Simulation summary

Within GGA-PBE, Si$_{3}$GeO$_{8}$ in Immm (remark: doubtful: it includes the strain energy of another functional's geometry) is found to have an energy of mixing from SiO2 and GeO2 in the P42/mnm structure of 21.20 meV/atom.